According to ωB97M-V//ωB97X-D3(BJ), gaseous TiCpMe2⁻ (triplet, anion of: (cyclopentadienyl)dimethyltitanium) (remark: the singlet is spin-contaminated, so the true gap is probably about twice this) has a S–T gap E_singlet − E_triplet (without ZPVE) of 0.26 eV.

At the r2SCAN-D4//ωB97X-D3(BJ) level, gaseous WSF⁻ (triplet, anion of: fluorosulfidotungsten) (remark: the singlet is spin-contaminated, so the true gap is probably about twice this; a ground state's spin is unsure) shows a S–T gap E_singlet − E_triplet (without ZPVE) of -0.08 eV.

According to r2SCAN-D4//ωB97X-D3(BJ), gaseous ReS2⁻ (triplet, anion of: rhenium disulfide) (remark: the singlet is spin-contaminated, so the true gap is probably about twice this) has a S–T gap E_singlet − E_triplet (without ZPVE) of 0.03 eV.

At the ωB97M-V//ωB97X-D3(BJ) level, gaseous CrOBr2 (name: dibromooxochromium) (remark: the singlet is spin-contaminated, so the true gap is probably about twice this) shows a S–T gap E_singlet − E_triplet (without ZPVE) of 0.45 eV.